In3PAs2 (space group P-3m1), neutral P vacancy, 24-atom cell, from the pure elements | rMS-RPBEl (remark: doubtful: it includes the strain energy of another functional's geometry) | defect formation enthalpy ΔH$_f$ 0.21 eV
Tl2PdCuF6 (space group I4/mmm), neutral F interstitial, 30-atom cell, from the pure elements | r²SCAN (remark: doubtful: it includes the strain energy of another functional's geometry) | defect formation enthalpy ΔH$_f$ -0.19 eV
Sc4CNSe2 (space group P2/m), neutral C vacancy, 32-atom cell, from the pure elements | PBEsol | defect formation enthalpy ΔH$_f$ 1.91 eV
half-Heusler YbPdBi, neutral Pd$_\text{i}$ defect, relative to the pure elements, supercell of 24 atoms | MS-PBEl (remark: doubtful: it includes the strain energy of another functional's geometry) | defect formation enthalpy ΔH$_f$ -0.53 eV
Ni7Au2 (space group P-31m), neutral Au vacancy, 27-atom cell, Au-rich | r²SCAN | defect formation enthalpy ΔH$_f$ 0.12 eV
orthorhombic La$_5$Pd$_2$Ga (space group Fmmm, orthorhombic), neutral Vac$_\text{Ga}$ defect, relative to the pure elements, supercell of 32 atoms | PBEsol | defect formation enthalpy ΔH$_f$ 2.17 eV
tetragonal FeCo$_2$PtNi$_4$ (space group P4mm, tetragonal), neutral Ni$_\text{Co}$ defect, relative to the pure elements, supercell of 32 atoms | PBEsol | defect formation enthalpy ΔH$_f$ -0.03 eV
LaPdGa (space group P-6m2), neutral Pd interstitial, 36-atom cell, from the pure elements | PET-OMat-S (machine-learned potential) | defect formation enthalpy ΔH$_f$ 0.15 eV
orthorhombic PdAg$_2$ (space group Pnma, orthorhombic), neutral Vac$_\text{Ag}$ defect (site 1 of 2), palladium-rich, 36 atoms/cell | PET-OMat-S (machine-learned potential) | defect formation enthalpy ΔH$_f$ 0.91 eV
monoclinic ordered Ga$_{0.375}$Al$_{0.625}$P$_{0.125}$As$_{0.875}$ (space group Pm, monoclinic), neutral Vac$_\text{Al}$ defect (site 2 of 5), relative to the pure elements, supercell of 32 atoms | OFR2 (remark: doubtful: it includes the strain energy of another functional's geometry) | defect formation enthalpy ΔH$_f$ 4.52 eV
tetragonal Ca$_2$NbPt$_3$Ge$_4$ (space group P$\bar{4}$m2, tetragonal), neutral H$_\text{i}$ defect, relative to the pure elements, supercell of 30 atoms | r²SCAN | defect formation enthalpy ΔH$_f$ 0.25 eV
cubic MgIn$_7$ (space group Fm$\bar{3}$m, cubic), neutral Vac$_\text{In}$ defect (next to 10 In and 2 Mg), magnesium-rich, 32 atoms/cell | PBEsol (remark: doubtful) | defect formation enthalpy ΔH$_f$ 0.27 eV